{"compound": "Ta5Ag", "space_group": "Cmmm", "system": "(310) surface", "method": "r2SCAN", "surface energy [J/m2]": 2.44}
{"compound": "Pt3AlGeSi", "space_group": "P21/c", "system": "(30-2) face", "method": "r2SCAN", "surface energy [J/m2]": 1.29}
{"compound": "Sc2Hf3B2C4", "space_group": "R-3m", "system": "(01-15) surface", "method": "r2SCAN", "surface energy [J/m2]": 2.29}
{"compound": "BiCdO2Cl", "space_group": "P4mm", "system": "(103) face", "method": "r2SCAN+rVV10", "surface energy [J/m2]": 0.60}
{"compound": "ZnBeTe2", "space_group": "Cmmm", "system": "(110) surface", "method": "r2SCAN", "surface energy [J/m2]": 0.22}
{"compound": "Sb2AsSe2", "space_group": "C2/m", "system": "(20-1) face", "method": "r2SCAN+D4", "surface energy [J/m2]": 0.23}
{"compound": "Cs2KYH4F2", "space_group": "I4/mmm", "system": "(100) face", "method": "r2SCAN", "surface energy [J/m2]": 0.28}
{"compound": "WSiP3", "space_group": "R3m", "system": "(0001) face", "method": "r2SCAN", "surface energy [J/m2]": 0.03}
{"compound": "α-BiNbO4", "system": "(001) face", "method": "r2SCAN", "surface energy [J/m2]": 0.80}
{"compound": "Mg2CdS3", "space_group": "Cmc21", "system": "(310) face", "method": "r2SCAN+rVV10", "surface energy [J/m2]": 0.66}
{"compound": "Y4Pd3", "space_group": "I-43d", "system": "(321) face", "method": "r2SCAN", "surface energy [J/m2]": 1.11}
{"compound": "B-β CsSnI3", "system": "(111) face", "method": "r2SCAN+rVV10", "surface energy [J/m2]": 0.20}
{"compound": "GaTaTe2", "space_group": "P-6m2", "system": "(10-13) surface", "method": "r2SCAN", "remark": "perhaps lowered by a distortion", "surface energy [J/m2]": 0.18}
{"compound": "KBa14GdSc16O40", "space_group": "Pm", "system": "(010) face", "method": "r2SCAN", "surface energy [J/m2]": 1.00}
{"compound": "NiGaSi", "space_group": "F-43m", "system": "(331) face, nonmagnetic calculation", "method": "r2SCAN", "surface energy [J/m2]": 1.49}
{"compound": "LaTh2NbO8", "space_group": "I-42m", "system": "(001) face", "method": "r2SCAN", "surface energy [J/m2]": 1.09}